First-principles data

Crystal & Space group & Method & Result \\
\hline
Ba$_{2}$RhNbO$_{6}$ & P6$_{3}$/mmc, No. 194 & r²SCAN shifted to the HSE06 gap & static refractive index n(0) 2.35; electronic contribution to the dielectric constant 5.53; index of refraction n for 589 nm light 2.48; static electronic birefringence 0.062; birefringence Δn at 589 nm 0.089; Abbe number V$_{d}$ 13 \\
BaBi$_{2}$Nb$_{2}$O$_{9}$ & I4/mmm, No. 139 & r²SCAN shifted to the HSE06 gap & static refractive index n(0) 2.34; electronic contribution to the dielectric constant 5.46; index of refraction n for 589 nm light 2.42; static electronic birefringence 0.046; birefringence Δn at 589 nm 0.051; Abbe number V$_{d}$ 22 \\
GaSb$_{4}$F$_{13}$ & I$\bar{4}$, No. 82 & r²SCAN shifted to the HSE06 gap & static refractive index n(0) 1.71; electronic contribution to the dielectric constant 2.92; index of refraction n for 589 nm light 1.74; static electronic birefringence 0.034; birefringence Δn at 589 nm 0.037; Abbe number V$_{d}$ 33 \\
CrAsTe & P2$_{1}$3, No. 198 & r²SCAN shifted to the HSE06 gap & static refractive index n(0) 4.00; electronic contribution to the dielectric constant 16.0; index of refraction n for 589 nm light 4.96; direct absorption onset at α = 1 μm⁻¹ 1.41 eV; calculated blueshift of the absorption onset from the bandgap 0.37 eV; direct absorption onset at α = 10 μm⁻¹ 1.72 eV \\